Task: estimate the GGA-PBE result for orthorhombic CrTiHfN<sub>3</sub> [Imm2, orthorhombic].
Answer: magnetic moment per atom 0.3 μ_B/atom